{"compound": "monoclinic HfZn3AlGa2", "space_group": "C2/m", "system": "C2/m configuration, 33% heteroatomic pairs", "method": "DFT (r2SCAN)", "density [g/cc]": 7.237, "mean nearest-neighbour distance [Å]": 2.747, "a-axis lattice constant [Å]": 9.937, "b lattice parameter [Å]": 5.509, "lattice constant c [Å]": 9.583, "β (conventional cell) [deg]": 108.8}
{"compound": "trigonal SnSTe", "space_group": "P3m1", "method": "r2SCAN+rVV10", "density [g/cc]": 5.572, "mean nearest-neighbour distance [Å]": 2.733, "a-axis lattice constant [Å]": 3.887, "lattice constant c [Å]": 6.340, "shortest interatomic distance involving Sn [Å]": 2.658}
{"compound": "hexagonal Cs5KP2", "space_group": "P-6m2", "method": "DFT (r2SCAN)", "density [g/cc]": 3.590, "mean nearest-neighbour distance [Å]": 3.608, "a-axis lattice constant [Å]": 6.036, "lattice constant c [Å]": 11.22, "average nearest-neighbor distance at the 11-coordinate P site [Å]": 3.789}
{"compound": "orthorhombic LaAu2", "space_group": "Cmmm", "method": "DFT (PBEsol)", "density [g/cc]": 12.70, "mean nearest-neighbour distance [Å]": 2.907, "a-axis lattice constant [Å]": 4.734, "b lattice parameter [Å]": 8.177, "lattice constant c [Å]": 3.599, "average nearest-neighbor distance at the 14-coordinate La site [Å]": 3.316}
{"compound": "rhombohedral HfW2Si2C5", "space_group": "R3m", "method": "DFT (r2SCAN)", "density [g/cc]": 8.829, "mean nearest-neighbour distance [Å]": 1.961, "a-axis lattice constant [Å]": 3.200, "lattice constant c [Å]": 42.14, "average nearest-neighbor distance at the 4-coordinate W site [Å]": 2.052}
{"compound": "trigonal CaPb2Te3", "space_group": "P-3m1", "method": "hybrid DFT (HSE06)", "density [g/cc]": 6.806, "mean nearest-neighbour distance [Å]": 3.229, "a-axis lattice constant [Å]": 4.584, "lattice constant c [Å]": 11.23, "average nearest-neighbor distance at the 6-coordinate Ca site [Å]": 3.208}
{"compound": "rhombohedral Ti4C3As", "space_group": "R-3m", "method": "DFT (r2SCAN)", "density [g/cc]": 5.337, "mean nearest-neighbour distance [Å]": 2.196, "a-axis lattice constant [Å]": 3.149, "lattice constant c [Å]": 32.87, "average nearest-neighbor distance at the 12-coordinate As site [Å]": 2.891}
{"compound": "hexagonal Mg7Tl", "space_group": "P-6m2", "method": "DFT (r2SCAN)", "density [g/cc]": 3.452, "mean nearest-neighbour distance [Å]": 3.153, "a-axis lattice constant [Å]": 6.348, "lattice constant c [Å]": 5.163, "average nearest-neighbor distance at the 12-coordinate Tl site [Å]": 3.177}
{"compound": "monoclinic C10H8BrAs3O2", "space_group": "P21/m", "method": "r2SCAN+D3(BJ)", "density [g/cc]": 2.485, "mean nearest-neighbour distance [Å]": 1.302, "a-axis lattice constant [Å]": 7.691, "lattice constant c [Å]": 12.05, "β (conventional cell) [deg]": 100.4, "mean first-shell distance at the As site [Å]": 1.805}
{"compound": "orthorhombic NiAgF4", "space_group": "Cmmm", "method": "DFT (PBEsol)", "density [g/cc]": 5.266, "mean nearest-neighbour distance [Å]": 1.953, "a-axis lattice constant [Å]": 7.104, "b lattice parameter [Å]": 7.116, "lattice constant c [Å]": 3.026, "average nearest-neighbor distance at the 6-coordinate Ni site [Å]": 1.920}
{"compound": "cubic NaTlMnH6", "space_group": "F-43m", "method": "DFT (PBEsol)", "remark": "not the ground state", "density [g/cc]": 4.585, "mean nearest-neighbour distance [Å]": 1.868, "a-axis lattice constant [Å]": 7.475, "average nearest-neighbor distance at the 12-coordinate Tl site [Å]": 2.653}
{"compound": "trigonal LaSnTe3", "space_group": "P-31m", "method": "r2SCAN+D3(BJ)", "density [g/cc]": 5.515, "mean nearest-neighbour distance [Å]": 2.866, "a-axis lattice constant [Å]": 7.720, "lattice constant c [Å]": 7.471, "average nearest-neighbor distance at the 4-coordinate Sn site [Å]": 2.766}
{"compound": "tetragonal MgCoGa", "space_group": "P4/nmm", "method": "DFT (PBEsol)", "density [g/cc]": 5.471, "mean nearest-neighbour distance [Å]": 2.474, "a-axis lattice constant [Å]": 3.922, "lattice constant c [Å]": 6.036, "average nearest-neighbor distance at the 4-coordinate Ga site [Å]": 2.354}
{"compound": "monoclinic BeCd2SSe2", "space_group": "Cm", "method": "hybrid DFT (HSE06)", "density [g/cc]": 5.038, "mean nearest-neighbour distance [Å]": 2.303, "a-axis lattice constant [Å]": 13.30, "b lattice parameter [Å]": 3.995, "lattice constant c [Å]": 5.817, "β (conventional cell) [deg]": 115.3}
{"compound": "Mo6SnPb", "space_group": "Pm-3", "system": "-0.75% biaxial strain in the (001) plane", "method": "DFT (r2SCAN)", "density [g/cc]": 11.21, "mean nearest-neighbour distance [Å]": 2.599, "minimum distance from Sn to its nearest neighbors [Å]": 2.839, "longest Sn–neighbour distance in the first coordination sphere [Å]": 2.865, "lattice strain perpendicular to the (001) planes [%]": 0.533}
{"compound": "Nb3Co", "space_group": "P4/mmm", "method": "DFT (r2SCAN)", "density [g/cc]": 8.648, "mean nearest-neighbour distance [Å]": 2.762, "a-axis lattice constant [Å]": 4.479, "lattice constant c [Å]": 3.231, "average nearest-neighbor distance at the 8-coordinate Co site [Å]": 2.762}
{"compound": "cubic Pd2CuSn", "space_group": "Fm-3m", "system": "under 4 GPa pressure", "method": "DFT (r2SCAN)", "density [g/cc]": 10.92, "mean nearest-neighbour distance [Å]": 2.692, "shortest interatomic distance involving Pd [Å]": 2.692, "experiment": "Pd2CuSn (cabriite, Pmmm) at ambient pressure: density = 11.1 g/cm³ (directly measured, natural mineral)"}
{"compound": "orthorhombic Ag3Sn", "space_group": "Imm2", "method": "DFT (r2SCAN)", "density [g/cc]": 9.672, "mean nearest-neighbour distance [Å]": 2.921, "a-axis lattice constant [Å]": 3.078, "b lattice parameter [Å]": 9.530, "lattice constant c [Å]": 5.178, "shortest interatomic distance involving Sn [Å]": 2.916, "experiment": "Ag3Sn (Cu3Ti type (oP8), Pmmn): density = 9.93 g/cm³"}
{"compound": "cubic CaH2 (calcium hydride)", "space_group": "Fm-3m", "system": "relaxed from the Pbcn phase", "method": "DFT (r2SCAN)", "density [g/cc]": 1.755, "mean nearest-neighbour distance [Å]": 2.347, "a-axis lattice constant [Å]": 5.421, "shortest interatomic distance involving Ca [Å]": 2.347, "experiment": "CaH2 (Pnma): density = 1.9 g/cm³ (298 K)"}
{"compound": "NpSn3", "space_group": "Pm-3m", "system": "+4.5% biaxial strain in the (001) plane", "method": "DFT (PBEsol)", "density [g/cc]": 9.927, "mean nearest-neighbour distance [Å]": 3.231, "minimum distance from Np to its nearest neighbors [Å]": 3.231, "longest Np–neighbour distance in the first coordination sphere [Å]": 3.374, "lattice strain perpendicular to the (001) planes [%]": -4.567}
{"compound": "orthorhombic IrCu3Al4", "space_group": "Cmmm", "method": "DFT (r2SCAN)", "density [g/cc]": 7.809, "mean nearest-neighbour distance [Å]": 2.560, "a-axis lattice constant [Å]": 6.032, "b lattice parameter [Å]": 11.77, "lattice constant c [Å]": 2.939, "average nearest-neighbor distance at the 8-coordinate Ir site [Å]": 2.588}
{"compound": "cubic HfNb3Co8Ru4", "space_group": "Pm-3m", "method": "DFT (PBEsol)", "density [g/cc]": 10.57, "mean nearest-neighbour distance [Å]": 2.506, "a-axis lattice constant [Å]": 5.939, "average nearest-neighbor distance at the 8-coordinate Ru site [Å]": 2.574}
{"compound": "trigonal BAl2Sb2As", "space_group": "P3m1", "method": "DFT (r2SCAN)", "density [g/cc]": 4.374, "mean nearest-neighbour distance [Å]": 2.440, "a-axis lattice constant [Å]": 4.059, "lattice constant c [Å]": 20.40, "mean first-shell distance at the Sb site [Å]": 2.536}
{"compound": "rhombohedral InGa4P4Sb", "space_group": "R3m", "method": "DFT (r2SCAN)", "density [g/cc]": 4.628, "mean nearest-neighbour distance [Å]": 2.392, "a-axis lattice constant [Å]": 4.014, "lattice constant c [Å]": 49.31, "average nearest-neighbor distance at the 4-coordinate Ga site [Å]": 2.434}
{"compound": "GdHO2", "space_group": "P21/m", "method": "DFT (PBEsol)", "density [g/cc]": 6.973, "mean nearest-neighbour distance [Å]": 1.631, "a-axis lattice constant [Å]": 4.310, "b lattice parameter [Å]": 3.678, "lattice constant c [Å]": 6.033, "β (conventional cell) [deg]": 108.6}
{"compound": "Na3FeO4", "space_group": "I4/mmm", "method": "hybrid DFT (HSE06)", "remark": "not the ground state", "density [g/cc]": 2.951, "mean nearest-neighbour distance [Å]": 2.036, "a-axis lattice constant [Å]": 5.688, "lattice constant c [Å]": 6.566, "mean first-shell distance at the Na site [Å]": 2.538}
{"compound": "Cs2TlRhF6", "space_group": "Fm-3m", "method": "hybrid DFT (HSE06)", "density [g/cc]": 5.652, "mean nearest-neighbour distance [Å]": 2.320, "a-axis lattice constant [Å]": 9.312, "average nearest-neighbor distance at the 6-coordinate Tl site [Å]": 2.669}
{"compound": "monoclinic NiLi2CuO4", "space_group": "P2/m", "method": "DFT (r2SCAN)", "density [g/cc]": 4.858, "mean nearest-neighbour distance [Å]": 1.968, "a-axis lattice constant [Å]": 4.861, "b lattice parameter [Å]": 2.870, "lattice constant c [Å]": 4.905, "β (conventional cell) [deg]": 91.43}
{"compound": "rhombohedral Ti3NbCu3", "space_group": "R3m", "method": "DFT (r2SCAN)", "density [g/cc]": 6.655, "mean nearest-neighbour distance [Å]": 2.644, "a-axis lattice constant [Å]": 2.830, "lattice constant c [Å]": 46.10, "average nearest-neighbor distance at the 12-coordinate Nb site [Å]": 2.916}
{"compound": "trigonal Pb3ZnS2Se2", "space_group": "P3m1", "method": "DFT (r2SCAN)", "density [g/cc]": 5.931, "mean nearest-neighbour distance [Å]": 2.654, "a-axis lattice constant [Å]": 3.988, "lattice constant c [Å]": 18.48, "average nearest-neighbor distance at the 4-coordinate Pb site [Å]": 2.972}
{"compound": "tetragonal BeCu2PbTe4", "space_group": "I-4", "method": "DFT (r2SCAN)", "density [g/cc]": 6.358, "mean nearest-neighbour distance [Å]": 2.556, "a-axis lattice constant [Å]": 6.061, "lattice constant c [Å]": 12.14, "average nearest-neighbor distance at the 4-coordinate Pb site [Å]": 2.914}
{"compound": "tetragonal Sc4LiAg3", "space_group": "P4/mmm", "method": "DFT (r2SCAN)", "density [g/cc]": 5.253, "mean nearest-neighbour distance [Å]": 2.951, "a-axis lattice constant [Å]": 3.428, "lattice constant c [Å]": 13.73, "average nearest-neighbor distance at the 8-coordinate Li site [Å]": 3.008}